Calculated properties

We ran r2SCAN on Ge (Fd-3m) with As on 0.463% of the Ge sites (2.0×10²⁰ cm⁻³) (periodic array of neutral dopants, at the undoped r2SCAN lattice, no spin-orbit coupling, conduction band edge taken at L) (remark: not checked against measurements) and found that its folding-corrected band slope dE/dk at the Fermi surface relative to the undoped band's is 0.97, its spectral weight of the unfolded band at the Fermi surface is 93 %, its arsenic admixture in the band at the Fermi energy is 2.0 % and its projection of the pristine host band onto the atom the dopant replaces, at the Fermi surface is 0.5 %.
We ran ωB97M-V without VV10//ωB97X-D3(BJ) on gaseous Ir(MeCp)(CO)2 (name: dicarbonyl(methylcyclopentadienyl)iridium) and found that its μ is 3.87 D.
When a full inhibitor layer of butyltrihydroxysilane (bound by Si(nBu)(OH)3 → SiC4H11O3* + ½ H2) on bare TiN(100) (1.78 nm² cell, 5.6 molecules per nm²) is calculated with rev-vdW-DF2//r2SCAN+rVV10 (remark: r2SCAN+rVV10 missed its lab check on layers' densities and losses; its electronic state is in doubt), the average reaction energy per molecule is -2.69 eV and the reaction energy for re-adsorption of the most weakly bound molecule is -2.67 eV.
We ran HSE06 on r2SCAN geometries on an O atom (bonded to 1 In, 1 Ga and 2 Zn; 2.73 Å from the defect) at an O vacancy holding one H (charge -1; as H on metal; the missing O was bonded to 1 In, 2 Ga and 1 Zn; nearest metals Ga at 1.8 Å, In at 2.0 Å, In at 2.2 Å, Zn at 2.5 Å and In at 3.2 Å) in a-InGaZnO (In:Ga:Zn = 1:2:1) (remark: such values missed their lab check; a learned potential made the glass; the structure isn't a minimum in HSE06; metals trap two of the electrons, and in HSE06 such forms are almost never as stable as charge +1) and found that its ¹⁷O quadrupolar coupling constant C_Q is -2.22 MHz.
We ran LAK on r2SCAN geometries on an O atom (bonded to 1 Ga and 3 Zn; 2.94 Å from the defect) at interstitial H (charge -1; as a hydroxyl; nearest metals Ga at 2.4 Å, Zn at 2.5 Å, Zn at 2.5 Å, Zn at 2.9 Å and Ga at 3.1 Å) in a-InGaZnO4 (low density, 5.53 g/cc) (remark: such values missed their lab check; a learned potential made the glass; it may ionize in a larger cell; metals trap two of the electrons, and in HSE06 such forms are almost never as stable as charge +1; includes a lasting rearrangement of the glass; the sign means little, as η is near 1) and found that its ¹⁷O quadrupolar coupling constant C_Q is 2.91 MHz.
When the etch step (*O)2Si(CH3)2 + HCl(g) → (*O)SiCl(CH3)2 + *OH (HCl breaking the Si-O back bond) on a-SiO2 with 4.1 Si-CH3 groups/nm² (Si center, neighbors before reaction O (1.64 Å), O (1.65 Å), C (1.84 Å) and C (1.85 Å), scission of the 1.65 Å bond, 1.45 nm² cell) is calculated with transition-state theory on HSE06-D3(BJ)//r2SCAN+rVV10 (remark: r2SCAN+rVV10 missed its lab check on barriers; may include the release of crowding strain; one patch of a glass that a learned potential made; one site of one small amorphous model), the decadic logarithm of the barrier-crossing frequency per vacant site in s⁻¹ from the gas at 1 Torr and 25 °C is -17.6, the decadic logarithm of the barrier-crossing frequency per vacant site in s⁻¹ from the gas at 1 Torr and 250 °C is -9.0, the decadic logarithm of the barrier-crossing frequency per vacant site in s⁻¹ from the gas at 1 Torr and 600 °C is -4.4, the common logarithm of the rate coefficient in s⁻¹ for crossing the barrier from the adsorbed state at 25 °C is -13.5, the common logarithm of the rate coefficient in s⁻¹ for crossing the barrier from the adsorbed state at 250 °C is -2.8 and the common logarithm of the rate coefficient in s⁻¹ for crossing the barrier from the adsorbed state at 600 °C is 2.8.
When a Hf atom (bonded to 4 Cl, and to 2 O of the surface) of intact adsorbed HfCl4 on Si(100)-2×1 surface saturated with H–Si–Si–OH dimers, all oriented the same way within a row (at a coverage of 0.85/nm²) is calculated with r2SCAN+rVV10, the shortest Hf–Cl bond length is 2.33 Å, the length of the longest hafnium–chlorine bond is 2.41 Å, the shortest Hf(adsorbate)–O(surface) bond length is 2.37 Å, the longest adsorbate–surface Hf–O bond is 2.38 Å and the vertical position with respect to the top non-H surface atom prior to adsorption is 1.6 Å.
We ran PBEsol on r2SCAN+rVV10 geometries on a Pca2_1 ZrO2 (011) slab in vacuum (4 cation layers) (polarization along c, 1 F⁻ adsorbed on the positive surface and 1 O replaced by F on the negative surface per 38 Å² cell) (remark: not checked against measurements; rough, as the bare film leaves this phase) and found that its ΔE_rxn per surface charge pair for bare slab + HF → modified slab + H2O is -1.513 eV.
When the gas-phase dissociation TiCpF3⁻ → TiCpF2⁻ + F is calculated with ωB97M-V//ωB97X-D3(BJ) (remark: not checked against measurements; a ground state's spin is unsure), the dissociation energy (T = 0 K) is 5.94 eV.
We ran TASK on vacant O site near the boundary between non-crystalline HfO2 and non-crystalline InGa3Zn2O8 (at a depth of 6.3 Å in amorphous InGa3Zn2O8 from interface 1, with 2 Ga and 1 In nearest neighbors) (remark: one site in one model; a metastable level in HSE06; the glass itself may hold the carrier; a nearby site is lower; a lower state of another sort isn't counted; a lower structure may be missing; the same calculation in HSE06 missed its lab check) and found that its E_t − E_v (+2/+1), a-InGa3Zn2O8 is 1.99 eV.
We ran r2SCAN+rVV10//rev-vdW-DF2 on Co(PF3)3/CoSi2(111) (Si-terminated) (remark: the same calculation in rev-vdW-DF2 missed its lab check) and found that its E_f (vs. Co(s), HF(g), PH3(g), H2(g)) is -7.38 eV.
We ran rev-vdW-DF2 on the reaction RuCp(CO)2* → RuCp(CO)* + CO* on Ru(0001) (remark: this method missed its lab check) and found that its E_TS − E_IS, with the adsorbed reactant as initial state is 0.31 eV.
We ran r2SCAN on r2SCAN+rVV10 geometries on the reaction Si-N + H2S → Si-SH + H-N of one molecule with one Si-N bond in non-crystalline SiCN hydrogenated to 39 at.% H (cell formula Si36N22C28H54) (one bond picked for low E_TS, r = 1.77 Å, attacked Si coordination: 2 N + 2 C, leaving N coordination: 1 H + 2 Si at 116°/118° to the bond) (remark: not checked against measurements; the glass is a bond-switching model) and found that its energy of the unreacted molecule adjacent to the bond vs. the isolated molecule and guest-free glass is -0.16 eV.
We ran r2SCAN on fcc-Ir(111)/C/fcc-Ir(111) with an interfacial C areal density of 12.1 nm⁻² (stack order bottom → top, close-packed atomic rows parallel, both electrodes aligned) (remark: this method missed its lab check; an idealized interface; a lower structure may exist) and found that its separation energy per unit area at the weakest plane is 3.09 J m-2.
We ran scalar-relativistic r2SCAN on the isolated neutral Be–Ar diatomic system (lowest electronic state found, classical scattering, repulsive part of the potential, vs. center-of-mass energy) (remark: not checked against measurements) and found that its momentum-transfer cross section at 100 eV is 1.97 Å², its momentum-transfer cross section at 300 eV is 0.893 Å², its momentum-transfer cross section at 1000 eV is 0.340 Å² and its momentum-transfer cross section at 3000 eV is 0.117 Å².
When Ge substituting for one Al atom at a depth of 2.2 Å in Al/Ir-terminated IrAl(110) is calculated with rev-vdW-DF2, the z(Ge) − z(top atoms of clean surface) is -2.20 Å, the off-centre displacement of the germanium atom is 0.04 Å, the nearest-neighbor Ge–Ir distance is 2.47 Å, the QTAIM charge of Ge is 0.67 e and the maximum relaxation distance of any host atom is 0.10 Å.
We ran PBE0-D3(BJ)//ωB97X-D3(BJ) on the gas-phase dissociative electron attachment e⁻ + Ta(OMe) → Ta⁻ + OCH3 (remark: not checked against measurements; an atom's spin-orbit lowering may be too small) and found that its 0 K thermochemical limit for the reaction is 4.12 eV.
We ran r2SCAN-D4//ωB97X-D3(BJ) on the gas-phase dissociative ionization e⁻ + AlMe(NMe2) → Al(NMe2) + CH3⁺ + 2 e⁻ (remark: not checked against measurements) and found that its 0 K thermochemical limit for the reaction is 11.92 eV.
When gaseous GeCl3(OPh)⁻ (doublet, anion of: trichloro(phenoxy)germane) is calculated with ωB97X-D3(BJ), the maximum Hirshfeld atomic spin population for Cl is 0.23 and the Hirshfeld spin population on the phenoxo ligand is 0.04.
We ran ωB97M-V//ωB97X-D3(BJ) on the gas-phase reaction e + MoH3 → MoH2⁺ + H + 2e with rearrangement of the fragment ion (remark: not checked against measurements) and found that its 0 K thermochemical limit for the reaction is 9.45 eV.
We ran r2SCAN on Zr at the bcc Mo Σ11 (332)[1-10] symmetric tilt boundary (solute concentration at the boundary of 1 atom/0.93 nm²) (remark: only its sign was checked against measurements) and found that its change in Griffith work of interfacial separation per solute atom (Rice-Wang, negative if embrittling), solute kept at the site where cleavage finds it is -0.03 eV and its change in work of separation per area, solute retained at the site exposed by cleavage is -0.01 J m-2.
When a slab model of the monoclinic HfO2 (111) surface (P21/c, free-standing, 5 cation layers) (adsorbate density 3 H2O/49 Å² on each face) is calculated with one-shot HSE06 on r2SCAN+rVV10 orbitals and geometries (remark: not checked against measurements; sensitive to the arrangement of H), the shift in bulk-based ionization potential from the bare-slab value (averaged over both surfaces) is -0.69 eV.
We ran CCSD(T)//ωB97X-D3(BJ) on the gas-phase dissociation BMe2(SiCl3) → BMe(SiCl3) + CH3 (remark: not checked against measurements) and found that its bond strength (BDE, 0 K) is 4.34 eV.
We ran RPBE//rev-vdW-DF2 on the elementary step SiH3SiH2* → SiH3* + SiH2* over the Si termination of C49-TiSi2(021) indexed with a < c < b (remark: not checked against measurements) and found that its reaction energy for separately adsorbed reactants and products is -0.43 eV.
We ran r2SCAN on HSE06 geometries on the C_Al defect in α-Al2O3 (R-3c) (charge +2, spin 1/2, about C1 symmetry, nucleus: Al with 6 O at 1.86 to 2.02 Å, 2.02 Å from the atom with the most spin) and found that its ²⁷Al quadrupolar coupling constant is 3.55 MHz and its Voronoi atomic spin population ρ is -0.006 electrons.
We ran transition-state theory with Eckart tunneling on ωB97M-V//ωB97X-D3(BJ) on Co(CO)2(NO) + CH4 → CoH(CH3)(CO)2(NO) (gas phase, oxidative addition) (remark: this method missed its lab check on rates; spin-contaminated; may be far slower at low pressure) and found that its log10 of the high-pressure-limit rate constant (cm³ molecule⁻¹ s⁻¹) at 100 °C is -31.8, its log10 of the high-pressure-limit rate constant (cm³ molecule⁻¹ s⁻¹) at 200 °C is -27.9, its log10 of the high-pressure-limit rate constant (cm³ molecule⁻¹ s⁻¹) at 300 °C is -25.3 and its log10 of the high-pressure-limit rate constant (cm³ molecule⁻¹ s⁻¹) at 400 °C is -23.4.
When N on P's site in zinc-blende InP (F-43m) is calculated with DD-RSH-CAM, the d_NN(N–In) at q = 0 is 2.25 Å and the displacement of N from the lattice site in charge state 0 is 0.00 Å.
When single Pd atom on freestanding 1H-NbS2 monolayer with one S vacancy in the top S layer (landing site when arriving from above) is calculated with rev-vdW-DF2 (remark: the same calculation in r2SCAN+rVV10 missed its lab check), the height relative to the layer mid-plane (negative below) is 1.64 Å.
We ran RPBE on r2SCAN geometries on Ti substituting for Ru in amorphous Ru37Ta37N26 (arithmetic mean over sites) (remark: not checked against measurements; a learned potential made the glass; only 1 site gave a value; sites were chosen for an easy hop of the host's atom) and found that its migration barrier into a neighboring Ru vacancy is 0.75 eV.
When the Cr_Rh defect in Rh (Fm-3m) is calculated with PBEsol + defect scattering theory (remark: it's magnetic in only some functionals), the specific residual resistivity (dilute limit) is 1.48 μΩ cm per at.%.
When the cleavage of the Ge–Si bond by aqueous F⁻ in the GeH2(SiH3)-SiH3 cluster model of SiGe (direct mechanism with no adduct intermediate, 3 additional explicit waters, etchant concentration 1 mol/L) is calculated with DLPNO-CCSD(T)/CBS//B3LYP-D4 plus ωB97M-V/SMD solvation (remark: this method missed its lab check), the ΔG(separated reactants → reactant complex) at 25 °C is 39.3 kJ mol⁻¹, the Gibbs energy of the first transition state relative to the separated reactants (Ge-F forms, Ge-O forms and Ge-Si breaks, 25 °C) is 184.2 kJ/mol, the Gibbs free energy change from the separated reactants to the bond-cleaved intermediate bearing a new group on the central atom at 25 °C is 182.1 kJ mol⁻¹, the ΔG(separated reactants → TS2) at 25 °C (H transfer) is 187.1 kJ mol⁻¹ and the Gibbs free energy change from the separated reactants to the product complex at 25 °C is 72.9 kJ mol⁻¹.
When dissociative electron capture by gaseous Sc(NCO)3 to form the Sc(NCO)2⁻ anion and neutral NCO is calculated with ωB97M-V//ωB97X-D3(BJ) (remark: not checked against measurements), the 0 K thermochemical limit for the reaction is 3.53 eV.